{"formula": "CHC(O)CO on Ir(100)", "xc": "rev-vdW-DF2", "shortest C–Ir bond length between adsorbate and surface [Å]": 1.99, "shortest O–Ir bond length between adsorbate and surface [Å]": 2.08, "C–H bond distance in the adsorbate [Å]": 1.10, "r_max(C–C), adsorbate-internal bonds [Å]": 1.54, "maximum C–O bond distance in the adsorbate [Å]": 1.30}